{"formula": "monoclinic ZrO2", "sg": "P2_1/c, no. 14", "case": "O monovacancy adjacent to Nb on the Zr site, charge +2, spin 1/2, on the O site with 3 Zr at a mean 2.09 Å, about C1 symmetry, nucleus: Nb with 6 O at 1.93 to 2.24 Å, part of the defect and with the most spin", "xc": "HSE", "remark": "not checked against measurements", "⁹³Nb quadrupolar coupling constant (CQ) [MHz]": 87.2, "quadrupolar asymmetry parameter ηQ": 0.87}